diamond cubic elemental silicon, B_Si-Hᵢ complex, charge 0, C3v symmetry, local vibrational mode: the 3rd highest of 3
functional: RPBE at r2SCAN's lattice
harmonic wavenumber (64-site cell, one k-point): 584 cm-1

a-SiO₂ (4.1 OH/nm²), gain peak (mostly the Si-H stretch of SiH2 bonded to I and O) in the infrared difference spectrum (after less before, reacting groups only, field normal to the surface, 20 cm-1 line width) of the step O-H* + SiH2I2 → O-SiH2I* + HI, in-plane cell area of 1.5 nm²
functional: r2SCAN+rVV10
remark: such values missed their lab check in r2SCAN+rVV10; one small patch, and a learned potential made the glass; the product may have lower forms
harmonic wavenumber: 2284 cm-1